## Ta2WMoC4 in Amm2
r2SCAN+SOC results
N(E) within ~0.2 eV of E_F: 0.597 states/eV per atom